PdSi (P4/nmm)
functional: PBE
cell length a: 3.395 Å
unit cell dimension c: 5.042 Å
D_calc: 7.689 g/cm³
⟨dNN⟩: 2.471 Å
smallest interatomic separation: 2.471 Å
measured: PdSi (Pnma): density 7.69 g/cm³